First-principles data

Task: estimate the r²SCAN result for a Ga atom (bonded to 4 O at 1.79 to 1.90 Å) in amorphous form of InGaZnO4 (defect-free, quenched sample 4) (remark: such values missed their lab check; a learned potential made the glass).
Answer: ⁷¹Ga quadrupolar coupling constant C_Q -24.3 MHz and electric field gradient asymmetry parameter 0.30